Q: What does r²SCAN give for Li2CoW2O8 (P-1)?
A: The V_ox vs. Li is 3.15 V, the reduction potential vs. Li is 2.48 V, the Li capacity of the first oxidation step is 31 mAh/g and the Li capacity of the first reduction step is 94 mAh/g.

Q: What does r²SCAN+U give for VMgLiO4 (Cmcm)?
A: The V_ox vs. Li is 3.91 V, the reduction potential vs. Li is 2.43 V, the Li capacity of the first oxidation step is 183 mAh/g and the Li capacity of the first reduction step is 147 mAh/g.

Q: What does r²SCAN+U give for MoVLiO6 (Cm) (remark: the crystal is unstable)?
A: The V_ox vs. Li is 3.90 V and the reduction potential vs. Li is 3.78 V.

Task: estimate the r²SCAN+U result for Li2VO6As (Pna21) (remark: the crystal is unstable).
Answer: V_ox vs. Li 3.99 V and reduction potential vs. Li 4.00 V